Computed values

Within r²SCAN, Sr$_{18}$Ni$_6$O$_{29}$ (Pmmm, no. 47) is found to have an ε$_p$ of occupied O states of -1.70 eV.
Within r2SCAN+rVV10, SnIrS$_4$ (P2/m, no. 10) is found to have a density ρ of 5.85 g/cm^3, a formation energy ΔE$_{cp}$ relative to the most competing phases of 96 meV/atom and an atomisation energy per atom of 4.32 eV per atom.